## Co₃PdNi₃ [R3, No. 146], silver replacing palladium, 1 in every 4 substituted
r²SCAN results
density of states N(E) averaged over approximately EF ± 0.4 eV: 0.968 states/eV per atom
spin polarization near the Fermi level: -73.14 %
net spin magnetic moment per cell: 31.8 μB
maximum site-projected spin moment: 2.016 μB